Formula & Space group & Theory & ρ(300 K) [μΩ cm] \\
\hline
SrAg & Pm-3m & PBEsol & 13 \\